Task: estimate the r²SCAN+rVV10 result for a S adatom on Os(0001).
Answer: distance to the closest Os atom at the transition state for the easiest surface hop 2.29 Å, elevation above the unadsorbed surface's outermost atom at the activated state of the easiest hop 1.85 Å, q$_{Bader}$(TS), lowest-barrier hop -0.46 e and abs(m$_{s}$) of the adatom from Hirshfeld partitioning, saddle point of the lowest-barrier hop 0.00 μB